{"formula": "BaCoSnTe4", "sg": "I-4", "xc": "PBE", "magnetic moment [μB/atom]": 0.4}
{"formula": "KCoHf2F11", "sg": "C2/m, #12", "xc": "PBE+U", "magnetic moment [μB/atom]": 0.2}